DFT results

Compound  Symmetry  Theory  K<sub>0</sub> [GPa]
Zn2Be8PoTe9  P1  r2SCAN+rVV10  58
Nd<sub>6</sub>Zn<sub>5</sub>  Immm, orthorhombic  r2SCAN+rVV10  49
ZnBeTe2  I-42d  r²SCAN  54
NaGaSnP2  R3m  r2SCAN+rVV10  46
Sr<sub>7</sub>Sn<sub>23</sub>Sb<sub>2</sub>O<sub>32</sub>  P1, triclinic  r²SCAN  32
NaIn<sub>7</sub>Sb<sub>7</sub>  P-3m1, trigonal  r2SCAN+rVV10  42
Mn<sub>5</sub>Al<sub>4</sub>Bi  P4/nmm, tetragonal  r²SCAN  56
Co<sub>12</sub>PdCu<sub>2</sub>  C2/m, monoclinic  r²SCAN  203
Zr<sub>4</sub>PdCuGe<sub>4</sub>P<sub>2</sub>S<sub>2</sub>  P-4m2, tetragonal  r²SCAN  131
Hf<sub>9</sub>Ti<sub>3</sub>Os<sub>8</sub>Pd<sub>8</sub>  C2/m, monoclinic  r²SCAN  208
Cd<sub>14</sub>SnSe<sub>16</sub>  Cm, monoclinic  r2SCAN+rVV10  44
ZrTaRu<sub>2</sub>  Fm-3m, cubic  r2SCAN+rVV10  227
HgRh2Se4  Fd-3m  r2SCAN+rVV10  95
Nb3Bi  P4/nmm  r²SCAN  62
Zr<sub>2</sub>Si (dizirconium silicide)  I4/mcm, tetragonal  r²SCAN  132
Sr<sub>3</sub>CuO<sub>2</sub>(O<sub>2</sub>)<sub>2</sub>  P2<sub>1</sub>/c, monoclinic  r2SCAN+U+rVV10  90
Tl<sub>3</sub>Ga<sub>9</sub>O<sub>2</sub>S<sub>13</sub>  P-6, hexagonal  r²SCAN  39
KZnBe<sub>3</sub>AsTe<sub>3</sub>  P3m1, trigonal  r²SCAN  48
Co<sub>5</sub>Ir  P-3m1, trigonal  r²SCAN  232
Fe2Co13  P-1  r²SCAN  205
B2 ScRu  -  r²SCAN  152
InSb2Te4  R-3m  r2SCAN+rVV10  34
LiMg<sub>3</sub>AlTeSe<sub>4</sub>  R-3m, rhombohedral  r2SCAN+rVV10  43
ZnB₂O₄  I4̄, #82  r2SCAN+rVV10  204